DFT results

crystal; symmetry; case; functional; remark; result
tetragonal Sr4PbO5 (strontium lead oxide); I4, No. 79; neutral oxygen monovacancy (5-fold site), 40-atom supercell, referenced to the pure elements; HSE06; -; formation energy 4.25 eV
hexagonal intermetallic La5ZnPb3; P6_3/mcm, No. 193; neutral zinc monovacancy, 36-atom supercell, referenced to the pure elements; PBEsol; -; formation energy 0.45 eV
monoclinic intermetallic Ag8In3; C2/m, No. 12; (110)-oriented surface, 11.2 Å thick film; PBEsol; -; work function 4.16 eV
MgSc4Ag5; P4/mmm; neutral Ag vacancy (site 3 of 3), 40-atom cell, from the pure elements; PBEsol; -; formation energy 1.52 eV
orthorhombic BeZnSe2 (beryllium zinc selenide); Pna2_1, No. 33; selenium-site bismuth (site 1 of 2), 1 out of 16; PBEsol; doubtful: the moment doesn't fit the electron count, so bands are partly filled on this k-mesh; "net spin moment of the cell 0.896 μB; largest spin moment on one atom 0.137 μB"
triclinic BaCaCuO3 (barium calcium copper oxide); P-1, No. 2; barium-site potassium, 1 out of 6; r2SCAN; -; "lattice constant a 3.884 Å; lattice constant b 6.734 Å; lattice constant c 7.173 Å; mean distance from the doped site to its 7 nearest neighbours 2.778 Å; change in volume per atom -1.020 %"
rhombohedral In2GaN3 (indium gallium nitride); R3, No. 146; neutral gallium monovacancy (site 2 of 2), cell size N_atoms = 24; r2SCAN; -; "mean outward shift of the defect site's first shell of neighbours 0.535 Å; largest shift of a host atom 0.910 Å"
orthorhombic Ag2HgSnSe2Te2; Fmm2, No. 42; mercury-site cadmium, 1 out of 4; r2SCAN+rVV10; doubtful: the average over energy may be far from the value at the Fermi level itself, and can even change the other way; density of states within about 0.4 eV of the Fermi level 0.119 states/eV per atom
tetragonal La2Pt3AuSi4 (lanthanum platinum gold silicide); P-4m2, No. 115; neutral native lanthanum interstitial, cell size N_atoms = 30; r2SCAN; -; largest shift of a host atom 2.121 Å
K3ZrNb2O9; P-3m1; Sb substituting for Nb, 1 in 6; HSE06; -; density of states within about 0.4 eV of the Fermi level 0.333 states/eV per atom
Au4In2SnSb; I4/mmm; (100) surface, 11.2 Å film; HISS; -; work function 4.31 eV
Ta2W2Ru; I4/mmm; neutral Ru-on-Ta antisite, 25-atom cell; HSE06; -; density of states within about 0.4 eV of the Fermi level 0.457 states/eV per atom
monoclinic intermetallic Au3Ag2Sn2; C2/m, No. 12; silver-site cadmium, 1 out of 8; PET-OMAD-S (machine-learned potential); -; substitution energy 0.01 eV
LaCo2SiP; I4mm; neutral Si vacancy, 25-atom cell, from the pure elements; HSE06; doubtful: it includes the strain energy of another functional's geometry; formation energy 2.53 eV
orthorhombic LaTaO4; -; tantalum-site copper, 1 out of 4; evGW0@r2SCAN; -; "calculated widest gap near the Fermi level 3.061 eV; calculated gap between filled and empty levels 1.491 eV"
Ra2MgSb2; Ibam; neutral Sb vacancy, 30-atom cell; HSE06; -; "calculated widest gap near the Fermi level 0.869 eV; calculated gap between filled and empty levels 0.000 eV"